Computed values

Ba2SiSe3S (P2_1) by r2SCAN meta-GGA → energy of mixing ΔE_mix (reference states: Ba2SiSe4 and Ba2SiS4, both in space group P21/m) -5.387 meV per atom
Ba4Si2SeS7 (P1) by HSE06 hybrid DFT → energy of mixing ΔE_mix (reference states: Ba2SiSe4 and Ba2SiS4, both in space group P21/m) 7.373 meV per atom